DFT results

* Ti substituting for Si at the (112)[1-10] symmetric tilt grain boundary in C11b MoSi2, 1.22 solute atoms per nm²: r²SCAN min. Ti-Si interatomic distance, d_min 2.56 Å, min. Ti-Mo interatomic distance, d_min 2.71 Å, Bader charge qB of the Ti impurity 1.34 e, increase in normal expansion over the pure, solute-free grain boundary 0.03 Å